Crystal	Functional	Remark	Mass density (ρ) [g/cc]
glassy Sn9Te74S17 (at.%)	r²SCAN+rVV10	a learned potential made the glass	5.37